Computed values

| Compound | Symmetry | System | Theory | Result |
|---|---|---|---|---|
| (010)-oriented orthorhombic Sc4AlInN6 surface | Cmmm | film 13.4 angstroms in thickness | RPBE | electron affinity χ 3.2 eV |
| AlBN2 | - | sheet | HSE06@PBE | IP 6.3 eV |
| (11-20)-oriented wurtzite CdO surface | - | film 7.3 angstroms in thickness | LDA | IP 6.3 eV |
| monoclinic TaSnSe4 | P2/m | two-dimensional crystal, 2 monolayers | PBE+D3(BJ) | DOS near E_F (about ±0.2 eV) 0.400 states/eV per atom |